Calculated properties

crystal	symmetry	expt.	method	result
NdPdSb	P63/mmc	-	r²SCAN	density ρ 8.44 g/cm^3; formation energy with respect to competing phases 40 meV/atom; D(E$_F$) 0.33 per eV per atom
Ca(NH2)2	I-42d	Ca(NH2)2 (anatase type, I41/amd): density 1.74 g/cm³ (pycnometry)	r²SCAN	density ρ 1.31 g/cm^3; formation energy with respect to competing phases 74 meV/atom; cohesive energy 3.61 eV atom⁻¹
PtSr	P6$_3$/mmc	-	PBE	density ρ 8.33 g/cm^3; formation energy with respect to competing phases -23 meV/atom; cohesive energy 4.39 eV atom⁻¹; D(E$_F$) 0.34 per eV per atom
lutetium monosilicide (LuSi)	I4$_1$/amd	LuSi (Cmcm): density 8.461 g/cm³ (X-ray)	PBE	density ρ 8.41 g/cm^3; cohesive energy 5.12 eV atom⁻¹; D(E$_F$) 0.62 per eV per atom
In2BrCl	Fm-3m	-	r2SCAN+rVV10	density ρ 5.02 g/cm^3; formation energy with respect to competing phases 59 meV/atom; cohesive energy 2.84 eV atom⁻¹
KAs4O6Cl	P6/mmm	-	vdW-DF3-opt2	density ρ 3.69 g/cm^3; formation energy with respect to competing phases -11 meV/atom
HoNaCl$_4$	P$\bar{1}$	-	r2SCAN+rVV10	density ρ 3.79 g/cm^3; formation energy with respect to competing phases -7 meV/atom
Ca3SbN	Pm-3m	-	r2SCAN+rVV10	density ρ 3.77 g/cm^3; cohesive energy 4.18 eV atom⁻¹
Fe2PdAs2Se4	P21/c	-	r2SCAN+rVV10	density ρ 7.37 g/cm^3; formation energy with respect to competing phases 100 meV/atom; cohesive energy 3.72 eV atom⁻¹; D(E$_F$) 0.32 per eV per atom
Mn$_3$Hf$_3$BAs$_2$	P$\bar{6}$2m	-	r²SCAN	density ρ 10.50 g/cm^3; cohesive energy 5.21 eV atom⁻¹; D(E$_F$) 0.271 per eV per atom
Th$_2$BaN$_3$	P$\bar{3}$m1	-	r²SCAN	density ρ 9.32 g/cm^3; formation energy with respect to competing phases 5 meV/atom; cohesive energy 6.26 eV atom⁻¹; D(E$_F$) 0.26 per eV per atom
HfRb$_4$O$_4$	P$\bar{4}$2$_1$c	-	r²SCAN	density ρ 4.86 g/cm^3; formation energy with respect to competing phases 34 meV/atom; cohesive energy 4.49 eV atom⁻¹
ThFe2Ge2	I4/mmm	-	r²SCAN	density ρ 9.21 g/cm^3; formation energy with respect to competing phases -7 meV/atom; cohesive energy 5.03 eV atom⁻¹; D(E$_F$) 0.36 per eV per atom
TbNiGe3	Cmmm	-	r²SCAN	density ρ 8.08 g/cm^3; formation energy with respect to competing phases -11 meV/atom; D(E$_F$) 0.25 per eV per atom
cristobalite-type phosphoryl nitride	I2$_1$2$_1$2$_1$	-	r²SCAN	density ρ 2.72 g/cm^3; formation energy with respect to competing phases -56 meV/atom; cohesive energy 4.96 eV atom⁻¹
TcLuO$_5$	I$\bar{4}$	-	r2SCAN+rVV10	density ρ 5.42 g/cm^3; formation energy with respect to competing phases 138 meV/atom; cohesive energy 5.83 eV atom⁻¹